- PdGeO4 in C2/m, Ge vacancy: r²SCAN+rVV10 with HSE06 band edges FWHM at 300 K of the luminescence from hole capture by a centre of charge -1 0.35 eV
- cristobalite-type BPO4 in I-4, Al on B's site: r²SCAN with HSE06 band edges FWHM at 300 K of the luminescence from hole capture by a centre of charge -2 1.03 eV
- orthorhombic Ba2SiO4 in Pnma, O vacancy, site 4c at 0.49 0.25 0.58: r²SCAN with HSE06 band edges (remark: further charges may be stable; From another starting structure this defect rearranged the whole cell, so a lower form exists, its energies are upper limits, and its levels may be wrong) FWHM at 300 K of the luminescence from hole capture by a centre of charge 0 0.72 eV
- SnTe3O8 in Ia-3, Fe-on-Sn substitution (FeSn): r²SCAN with HSE06 band edges (remark: further charges may be stable) emission bandwidth at 300 K for electron capture by a center of charge +1 0.66 eV
- CaSrF4 in R-3m, vacancy on the Sr sublattice (VSr): r²SCAN with HSE06 band edges (remark: further charges may be stable) emission bandwidth at 300 K for electron capture by a center of charge -1 1.14 eV
- AgLaOTe in P4/nmm, F-on-Te substitution (FTe): r²SCAN with HSE06 band edges (remark: further charges may be stable) emission bandwidth at 300 K for electron capture by a center of charge 0 0.35 eV
- NbOF3 in Cmcm, Nb self-interstitial (Nb_i): r²SCAN+rVV10 with HSE06 band edges (remark: further charges may be stable) FWHM at 300 K of the luminescence from hole capture by a centre of charge +4 0.75 eV
- ScTeO3F in Pnna, F antisite on the O site (FO), atomic position 8e: 0.06, 0.55, 0.59: r²SCAN with HSE06 band edges FWHM at 300 K of the luminescence from hole capture by a centre of charge 0 0.79 eV
- CuAu-I AlGaAs2, As antisite on the Ga site (AsGa): DFT-HSE06 FWHM at 300 K of the luminescence from hole capture by a centre of charge 0 0.22 eV
- Cd2GeSiP4 in I-4, Cr-on-Ge substitution (CrGe): r²SCAN with HSE06 band edges FWHM at 300 K of the luminescence from hole capture by a centre of charge -1 0.25 eV
- hexagonal Li2O2, F-on-O substitution (FO): r²SCAN with HSE06 band edges (remark: further charges may be stable) emission bandwidth at 300 K for electron capture by a center of charge 0 0.81 eV
- Hf3N4 in C2/m, Co-on-Hf substitution (CoHf), site multiplicity 4, Wyckoff letter i, coordinates 0.23, 0, 0.73: r²SCAN with HSE06 band edges (remark: further charges may be stable) emission bandwidth at 300 K for electron capture by a center of charge 0 0.41 eV
- rocksalt RbH, Cd-on-Rb substitution (CdRb): r²SCAN+rVV10 with HSE06 band edges FWHM at 300 K of the luminescence from hole capture by a centre of charge -1 0.76 eV
- double perovskite CaBa2TeO6, Ca antisite on the Te site (CaTe): r²SCAN with HSE06 band edges (remark: further charges may be stable) emission bandwidth at 300 K for electron capture by a center of charge -3 0.53 eV
- Ti3Sn7O20 in Cmmm, Sb on Sn's site, site 4l at 0 0.5 0.1: r²SCAN with HSE06 band edges FWHM at 300 K of the luminescence from hole capture by a centre of charge 0 0.56 eV
- Zn5TeSe4 in I-4m2, vacancy on the Zn sublattice (VZn), atomic position 4e: 0, 0, 0.19: r²SCAN with HSE06 band edges (remark: further charges may be stable) emission bandwidth at 300 K for electron capture by a center of charge -1 0.27 eV